DFT results

| Formula | Space group | Method | DOS within ~0.2 eV of EF [states/eV per atom] |
|---|---|---|---|
| CrB4 | Immm | DFT (PBEsol) | 0.101 |